formula, symmetry, functional, mean electron effective mass [m_e]
orthorhombic magnesium cadmium zinc selenide MgCdZnSe3, "Imm2, No. 44", r2SCAN meta-GGA, 0.15